DFT results

Task: estimate the HSE06 (partly with r2SCAN force constants) + T-matrix and Boltzmann transport result for the $\mathrm{Mg_{Si}}$ defect in 4H-carborundum (4H polytype, quasicubic silicon site, -2 charge state, defect density 1 × 10²⁰ cm⁻³, without phonon-electron scattering, orientational average) (remark: the same calculation in r2SCAN missed its lab check on dopants that give free carriers; the defect's scattering is probably a little low).
Answer: lattice thermal conductivity at room temperature with defect scattering from force-constant changes only 307 W m⁻¹ K⁻¹

Task: estimate the PBEsol (partly with r2SCAN force constants) + T-matrix and Boltzmann transport result for the $\mathrm{H_{C}}$ defect in carbon [Fd$\bar{3}$m, cubic] (neutral defect with 1 unpaired electron, hydrogen relaxed off-center) (remark: the same calculation in r2SCAN missed its lab check; leaves out scattering by the defect's spin or reorientation; rough, as it's largely extrapolated to long waves; from a small supercell, whose images affect the defect strongly).
Answer: phonon thermal conductivity at room temperature and a defect density of 1 × 10²¹ cm⁻³ 163 W m⁻¹ K⁻¹

Q: What does r2SCAN + T-matrix and Boltzmann transport give for the $\mathrm{Na_{Zn}}$ defect in B4 zinc(II) oxide (charge state -1, free-carrier scattering neglected, defect concentration 1 × 10²⁰ cm⁻³, directionally averaged) (remark: this method missed its lab check on dopants that give free carriers; the defect's scattering is probably a little low)?
A: The lattice thermal conductivity at room temperature with defect scattering from force-constant changes only is 38.6 W m⁻¹ K⁻¹.